Computed values

* Ti-Ta-Re compound TiTa5Re4 (P4/mmm), (105) facet: DFT-r2SCAN work function 4.84 eV
* lithium niobate-type ZnGeO3, carriers: electrons: PBEsol, with HSE06's band energies acoustic phonons' share of the electrons' resistance, to the nearest 5% 5 %, electrons' density-of-states mass on HSE06's bands 0.27 mₑ
* magnesium hafnium nitride MgHf6N8 (Fm-3m): DFT-r2SCAN width of the clear window above the lowest plasmon 0.78 eV, width of the hyperbolic range of photon energy 0.00 eV, chroma C* 27, lightness L* 35, redness a* -2, yellowness b* -27
* Fe-Be compound FeBe2 (Fd-3m): phonons alone in PBEsol, with the spins held in order, at 300 K phonon-limited resistivity at 300 K 6.95 μΩ cm, phonon-limited mean free path of electrons at 300 K 26.1 nm
* BiSbAsTe3SI (Pm): DFT-HSE06 computed least direct gap 0.93 eV
* strontium calcium oxide Sr3CaO4 (Pm-3m): DFT-r2SCAN density 4.64 g/cm³, energy above competing phases 38 meV/atom, cohesive energy 5.35 eV/atom
* GaZr2NbO8 (I-42m): r²SCAN, of the electrons alone, at long wavelengths birefringence 0.068, refractive index 2.323
* hafnium cobalt tin telluride Hf2Co2SnTe (P-4m2), (101) facet, ISPIN = 1: r²SCAN+rVV10 (remark: may be polar) surface energy 2.04 J/m²
* sodium niobium oxide NaNbO2 (P63/mmc): G0W0 from r²SCAN (with r²SCAN's spin-orbit coupling added) computed least direct gap by G0W0 with spin-orbit coupling 2.39 eV, computed excess of the least direct gap over the band gap by G0W0 with spin-orbit coupling 0.07 eV
* potassium manganese vanadium oxide K2MnV2O7 (C2/c): r²SCAN+rVV10 computed band gap 1.37 eV
* InSb3O6 (Ia-3), (211) surface: r²SCAN+rVV10 (remark: perhaps lowered by a distortion) surface energy 0.03 J/m²
* rock-salt CaSe (Fm-3m): HSE06+D3 energy of formation -2.34 eV per atom [experiment: formation enthalpy -88 kcal/mol (298 K)]
* MnTi2O6 (P42/mnm): r²SCAN+U net moment 0.00 μB per atom
* zinc beryllium selenide ZnBeSe2 (R3m), temperature: 300, mass of: Be, mass: 24.3: Boltzmann equation in r²SCAN+rVV10, with Be's mass set to 24.3 mean lattice thermal conductivity at 300 K by the Boltzmann equation in r2SCAN, with one element's mass changed 18.66 W/(m K), lattice thermal conductivity in its best direction at 300 K by the Boltzmann equation in r2SCAN, with one element's mass changed 19.53 W/(m K), lattice thermal conductivity in its worst direction at 300 K by the Boltzmann equation in r2SCAN, with one element's mass changed 16.92 W/(m K), ratio of the best direction's lattice thermal conductivity to the worst's at 300 K by the Boltzmann equation in r2SCAN, with one element's mass changed 1.15, mean lattice thermal conductivity with one isotope of each element at 300 K by the Boltzmann equation in r2SCAN, with one element's mass changed 20.05 W/(m K), mean width of the phonons, as a share of their frequency, at 300 K by the Boltzmann equation in r2SCAN, with one element's mass changed 0.64 %
* thallium platinum selenide Tl2PtSe2 (Pbam): r²SCAN+rVV10 energy of formation -0.44 eV per atom
* potassium tin oxide K4SnO4 (P-1): DFT-r2SCAN computed least direct gap 3.05 eV
* ScSnS3 (P3112): DFT-r2SCAN energy of formation -1.29 eV per atom
* ruthenium boride Ru2B (P42/mnm), (111) facet: DFT-r2SCAN work function 5.07 eV
* Be3GeP2Te2 (P-4m2): r²SCAN+rVV10 energy of formation -0.37 eV per atom
* Li-Au compound LiAu (F-43m): r²SCAN with independent particles and G0W0's gap, at long wavelengths long-wave birefringence by independent particles 0.000, long-wave refractive index by independent particles 2.42
* Nb-Bi compound Nb7Bi (Im-3m): DFT-r2SCAN bulk modulus 173 GPa
* tetragonal Nb3Si: DFT-r2SCAN bulk modulus 190 GPa
* orthorhombic InS: r²SCAN+rVV10 with independent particles and HSE06's gap, at long wavelengths long-wave birefringence by independent particles 0.326, long-wave refractive index by independent particles 2.85
* barium zirconium niobium oxide Ba5ZrNb3O13 (I4mm): DFT-r2SCAN volume 14.8 Å³ per atom